Calculated properties

At the PW91 level, GeZrO3 (Amm2, No. 38) shows a harmonic mean of the directional hole effective masses of 0.870 mₑ.
According to SevenNet-0 (machine-learned potential), ordered Sr0.5Ca0.5Ni2As2 (C2/m, No. 12) has a V/N of 17.2 Å³/atom.